Simulation summary

* α-cristobalite SiO2(101) with 4.9 single silanols per nm², reaction O-H* + WCl6 → O-WCl5* + HCl (first ligand exchange), 1.63 nm² cell: transition-state theory on rev-vdW-DF2//r²SCAN+rVV10 (remark: r2SCAN+rVV10 missed its lab check on barriers; a lower path may exist) log10 reaction rate (s⁻¹ per free site, from the gas, 1 Torr, 100 °C) -5.6, log10 reaction rate (s⁻¹ per free site, from the gas, 1 Torr, 200 °C) -4.4, log10 reaction rate (s⁻¹ per free site, from the gas, 1 Torr, 300 °C) -3.6, log10 reaction rate (s⁻¹ per free site, from the gas, 1 Torr, 400 °C) -2.9, log10(k/s⁻¹) from the adsorbed state at 100 °C 0.5, log10(k/s⁻¹) from the adsorbed state at 200 °C 2.8
* chlorine-terminated Si(001)-2×1 surface, reaction P(SiH3)3(g) + Cl* → P(SiH3)2* + SiH3Cl(g) (exchange with a surface group; the two bonds swap partners) at a surface Si atom, cell area 2.36 nm²: transition-state theory on HSE06-D3(BJ)//r²SCAN+rVV10 with a ωB97M-V cluster correction (remark: not checked against measurements) log10 reaction rate (s⁻¹ per free site, from the gas, 1 Torr, 400 °C) -9.1, log10 reaction rate (s⁻¹ per free site, from the gas, 1 Torr, 600 °C) -7.2, log10 reaction rate (s⁻¹ per free site, from the gas, 1 Torr, 800 °C) -6.0, log10 reaction rate (s⁻¹ per free site, from the gas, 1 Torr, 1000 °C) -5.2, log10(k/s⁻¹) from the adsorbed state at 400 °C -0.8, log10(k/s⁻¹) from the adsorbed state at 600 °C 1.5
* Ge(111) covered by 1 ML F (one per top Ge atom), etch step (*Ge)3GeF + H2O(g) → (*Ge)3Ge(OH) + HF(g) (H2O replacing F), 1.25 nm² supercell: transition-state theory on ωB97M-V//r²SCAN+rVV10 (remark: r2SCAN+rVV10 missed its lab check on barriers) log10 of the rate per empty site in s⁻¹ for gas-phase reactant at 1 Torr crossing the barrier at 25 °C -1.0, log10 of the rate per empty site in s⁻¹ for gas-phase reactant at 1 Torr crossing the barrier at 250 °C 0.2, log10 of the rate per empty site in s⁻¹ for gas-phase reactant at 1 Torr crossing the barrier at 600 °C 1.0, log10(k/s⁻¹) from the adsorbed state at 25 °C 0.3, log10(k/s⁻¹) from the adsorbed state at 250 °C 5.2, log10(k/s⁻¹) from the adsorbed state at 600 °C 7.8
* β-Si3N4(0001) surface with 6.0 NH2/nm² and 6.0 NH/nm², reaction N-H* + SiH3Me → N-SiH2Me* + H2 (first ligand exchange), cell area 1.50 nm²: transition-state theory on RPBE//r²SCAN+rVV10 (remark: r2SCAN+rVV10 missed its lab check on barriers) log10 reaction rate (s⁻¹ per free site, from the gas, 1 Torr, 100 °C) -22.2, log10 reaction rate (s⁻¹ per free site, from the gas, 1 Torr, 200 °C) -17.1, log10 reaction rate (s⁻¹ per free site, from the gas, 1 Torr, 300 °C) -13.8, log10 reaction rate (s⁻¹ per free site, from the gas, 1 Torr, 400 °C) -11.4